Computed values

Compound	Space group	Functional	Remark	Cell length b [angstrom]
SrCl2	Pnnm	DFT (PBEsol)	doubtful	6.647
MgTe	Cmc21	DFT (PBEsol)	doubtful	7.900